DFT results

Crystal	Case	Method	Remark	Result
2H-WSe2 (P63/mmc) with Re on 12.5% of the W sites (2.0×10²¹ cm⁻³)	bulk layered crystal, periodic array of neutral dopants, at the undoped r2SCAN+rVV10 lattice, site symmetry mm2, no spin-orbit coupling	HSE06 on r2SCAN+rVV10 geometries	not checked against measurements; another form is close in energy, and other methods may prefer it; its carriers are neither clearly free nor bound	computed ⟨E⟩ − Ev of the majority-spin impurity band in the bandgap 0.84 eV; computed E_min − E_VBM for the majority-spin impurity band in the gap 0.44 eV; computed energy from the top of the valence band to the top of the majority-spin impurity band within the bandgap 1.23 eV; in-gap impurity band filling (majority spin) 89 %; fraction of the majority-spin in-gap impurity band localized on Re 30 %; percentage of the dopant-induced majority-spin band in the gap residing on the atoms next to rhenium 19 %
crystalline BP (F-43m) containing 3.12 O_P impurities per hundred P sites (1.3×10²¹ cm⁻³)	periodic doping, neutral charge state, lattice vectors held at pristine r2SCAN values, 3m symmetry at the dopant, SOC off	TASK on r2SCAN geometries	not checked against measurements	computed ⟨E⟩ − Ev of the majority-spin impurity band in the bandgap 0.63 eV; computed E_min − E_VBM for the majority-spin impurity band in the gap 0.50 eV; computed energy from the top of the valence band to the top of the majority-spin impurity band within the bandgap 0.71 eV; in-gap impurity band filling (majority spin) 100 %; fraction of the majority-spin in-gap impurity band localized on O 6 %; percentage of the dopant-induced majority-spin band in the gap residing on the atoms next to oxygen 41 %
InGaZnO4:W (R3m) at a doping concentration of 4.9×10²⁰ cm⁻³ (4% of Zn replaced)	Ga and Zn in separate layers, periodic neutral dopants, undoped r2SCAN lattice, site symmetry 3m, no SOC	TASK on r2SCAN geometries	not checked against measurements	computed ⟨E⟩ − Ev of the majority-spin impurity band in the bandgap 2.12 eV; computed E_min − E_VBM for the majority-spin impurity band in the gap 2.11 eV; computed energy from the top of the valence band to the top of the majority-spin impurity band within the bandgap 2.12 eV; in-gap impurity band filling (majority spin) 100 %; fraction of the majority-spin in-gap impurity band localized on W 71 %; percentage of the dopant-induced majority-spin band in the gap residing on the atoms next to tungsten 18 %
4H-SiC (P63mc) with N on 0.781% of the Si sites (3.8×10²⁰ cm⁻³)	periodic array of neutral dopants, site beside 4 C (quasi-cubic), at the undoped r2SCAN lattice, site symmetry m, no spin-orbit coupling	LAK on r2SCAN geometries	not checked against measurements; another form is close in energy, and other methods may prefer it	computed ⟨E⟩ − Ev of the majority-spin impurity band in the bandgap 1.06 eV; computed E_min − E_VBM for the majority-spin impurity band in the gap 0.94 eV; computed energy from the top of the valence band to the top of the majority-spin impurity band within the bandgap 1.12 eV; in-gap impurity band filling (majority spin) 100 %; fraction of the majority-spin in-gap impurity band localized on N 35 %; percentage of the dopant-induced majority-spin band in the gap residing on the atoms next to nitrogen 33 %